According to DFT-r2SCAN, NiPt [Cmcm] has an interband ε$_{2}$ at 3 eV of 14 and an interband ε$_{2}$ at 5 eV of 4.9.